Task: estimate the DFT (r2SCAN) result for HgNi5 (space group Cmmm, orthorhombic) (remark: doubtful).
Answer: Voigt–Reuss–Hill shear modulus 70.82 GPa, E_Hill 188.2 GPa, VRH Poisson's ratio 0.329, v_L (polycrystal) 4.942 km/s, transverse sound velocity v_t of the polycrystalline aggregate 2.498 km/s and θ_D^el 363.7 K

Task: estimate the Stillinger-Weber (force field) result for Cd5SSe3Te (space group R3m, rhombohedral).
Answer: Voigt–Reuss–Hill shear modulus 28.86 GPa, E_Hill 72.93 GPa, elastic constant C11 90.36 GPa, elastic constant C12 31.85 GPa, elastic constant C13 29.99 GPa and elastic constant C33 98.57 GPa

Task: estimate the DFT (PBEsol) result for ordered InP0.5Sb0.5 (space group C2, monoclinic).
Answer: Voigt–Reuss–Hill shear modulus 24.40 GPa, E_Hill 63.39 GPa, VRH Poisson's ratio 0.299, Vickers hardness predicted by an empirical model 3.684 GPa, v_L (polycrystal) 3.987 km/s and transverse sound velocity v_t of the polycrystalline aggregate 2.135 km/s

Q: What does EAM (force field) give for Ni2Co5Fe7 (space group P4/mmm, tetragonal)?
A: The Voigt–Reuss–Hill shear modulus is 60.37 GPa, the E_Hill is 161.8 GPa, the elastic constant C11 is 195.2 GPa, the elastic constant C12 is 155.4 GPa, the elastic constant C13 is 154.9 GPa and the elastic constant C33 is 194.3 GPa.

Q: What does PET-OMat-S (machine-learned potential) give for Ga2ZnV (space group I-4m2, tetragonal)?
A: The Voigt–Reuss–Hill shear modulus is 67.53 GPa, the E_Hill is 166.8 GPa, the elastic constant C11 is 178.6 GPa, the elastic constant C12 is 114.8 GPa, the elastic constant C13 is 47.48 GPa and the elastic constant C33 is 177.9 GPa.

Q: What does MACE-MPA-0+D3(BJ) (machine-learned potential) give for La4SiGeBr4 (space group P2/m, monoclinic)?
A: The Voigt–Reuss–Hill shear modulus is 9.66 GPa, the E_Hill is 25.19 GPa, the Γ-point frequency of the computational cell's topmost phonon branch is 254.2 cm^-1, the mixing energy relative to La2SiBr2 and La2GeBr2 in the R-3m structure is -0.243 meV/atom and the VRH Poisson's ratio is 0.304.

Task: estimate the PET-OMat-S (machine-learned potential) result for TiHfTe3 (space group P21/m, monoclinic).
Answer: Voigt–Reuss–Hill shear modulus 28.77 GPa, E_Hill 71.36 GPa, Γ-point frequency of the computational cell's topmost phonon branch 266.2 cm^-1, VRH Poisson's ratio 0.240, v_L (polycrystal) 3.317 km/s and transverse sound velocity v_t of the polycrystalline aggregate 1.940 km/s

Task: estimate the MACE-MPA-0 (machine-learned potential) result for SmLaN2 (space group P4/mmm, tetragonal).
Answer: Voigt–Reuss–Hill shear modulus 81.93 GPa, E_Hill 204.9 GPa, mixing energy relative to SmN and LaN in the Fm-3m structure 31.08 meV/atom, VRH Poisson's ratio 0.250, v_L (polycrystal) 5.719 km/s and transverse sound velocity v_t of the polycrystalline aggregate 3.301 km/s

Q: What does PET-OMAD-S (machine-learned potential) give for Y4SeS2 (space group R-3m, rhombohedral)?
A: The Voigt–Reuss–Hill shear modulus is 38.45 GPa, the E_Hill is 98.22 GPa, the elastic constant C11 is 124.7 GPa, the elastic constant C12 is 29.71 GPa, the elastic constant C13 is 58.99 GPa and the elastic constant C33 is 120.4 GPa.

Task: estimate the PET-OMat-S (machine-learned potential) result for AlRu6Ti5 (space group Immm, orthorhombic).
Answer: Voigt–Reuss–Hill shear modulus 102.3 GPa, E_Hill 262.8 GPa, VRH Poisson's ratio 0.284, v_L (polycrystal) 6.369 km/s, transverse sound velocity v_t of the polycrystalline aggregate 3.498 km/s and θ_D^el 476.7 K

Task: estimate the MACE-MPA-0+D3(BJ) (machine-learned potential) result for ZnSrOTe (space group Cmc21, orthorhombic).
Answer: Voigt–Reuss–Hill shear modulus 25.54 GPa, E_Hill 65.74 GPa, VRH Poisson's ratio 0.287, v_L (polycrystal) 3.997 km/s, transverse sound velocity v_t of the polycrystalline aggregate 2.184 km/s and θ_D^el 255.0 K

Task: estimate the DFT (r2SCAN) result for Al2HgSe2 (space group C2/m, monoclinic).
Answer: Voigt–Reuss–Hill shear modulus 10.25 GPa, E_Hill 26.19 GPa, VRH Poisson's ratio 0.277, v_L (polycrystal) 2.609 km/s, transverse sound velocity v_t of the polycrystalline aggregate 1.449 km/s and θ_D^el 158.1 K